Simulation summary

Q: What does r2SCAN+rVV10 give for LaTeI [#62]?
A: The formation enthalpy is -1.8 eV/atom.

Q: What does r2SCAN+rVV10 give for Sr2YS3 [P63/mmc]?
A: The magnetic moment per atom is 0.0 Bohr magnetons per atom.

Q: What does r²SCAN give for V2Mg4O9 [#165]?
A: The bulk modulus B_0 is 169 GPa.

Q: What does HSE give for Sn3XeO40H88Cl24 [#2]?
A: The calculated bandgap energy is 1.5 eV.

Q: What does HSE give for TiCu2RaS4 [#40]?
A: The calculated minimum direct band gap is 2.51 eV and the calculated E_g (with SOC) is 2.45 eV.

Q: What does r²SCAN give for Bi11TlPd6 [#8]?
A: The crystal density is 11.31 g/cm3, the energy relative to competing phases is 24 meV per atom, the E_coh per atom is 3.07 eV/atom and the total DOS at the Fermi energy is 0.43 per eV per atom.

Q: What does r2SCAN+U+rVV10 give for NaNi2CoO6 [I41/amd]?
A: The rigidity modulus is 49 GPa and the E is 132 GPa.

Task: estimate the HSE06+D3 result for AlGaO3 [#148].
Answer: magnetic moment per atom 0.0 Bohr magnetons per atom